{"compound": "amorphous MoN with one Mo atom replaced by Li", "system": "site-averaged", "method": "r2SCAN", "remark": "a learned potential made the glass", "Bader charge of Li [e]": 0.87, "Bader volume of Li [Å³]": 2.8, "magnetic moment of Li [μB]": 0, "distance from Li to its nearest atom [Å]": 1.94}